{"formula": "dissociation of adsorbed Al(CH₃)₃ into adsorbed Al(CH₃)₂ and adsorbed CH₃ on Rh(211) bearing 1.7 acetylacetonate ligands per nm²", "case": "1.78 nm² cell, acac: acetylacetonate", "xc": "harmonic transition-state theory on RPBE//rev-vdW-DF2", "remark": "any barrier to entering the layer is left out; only an estimate, as no saddle converged; may be too fast, as any rise to the separated fragments isn't counted", "log10 γ (reaction probability per gas-phase collision with the surface, no blocking by the layer, 300 °C)": -0.4}
{"formula": "CH₃CH(CH₃)OH* → CH₃CH(CH₃)O* + H* on Mo(110), 1.1 C6H5CH3 per nm² precoverage", "case": "1.75 nm² cell", "xc": "harmonic transition-state theory on rev-vdW-DF2", "remark": "this method missed its lab check on clean surfaces' barriers; any barrier to entering the layer is left out; may be too fast, as any rise to the separated fragments isn't counted", "log10 γ (reaction probability per gas-phase collision with the surface, no blocking by the layer, 300 °C)": 0.0}
{"formula": "the reaction HCOOH* → COOH* + H* on Ru(10-15) precovered with 1.2 dmpd per nm²", "case": "1.69 nm² cell, dmpd: 2,4-dimethylpentadienyl", "xc": "harmonic transition-state theory on r2SCAN+rVV10//rev-vdW-DF2", "remark": "the same calculation in rev-vdW-DF2 missed its lab check on clean surfaces' barriers; any barrier to entering the layer is left out", "log10 γ (reaction probability per gas-phase collision with the surface, no blocking by the layer, 300 °C)": 0.0}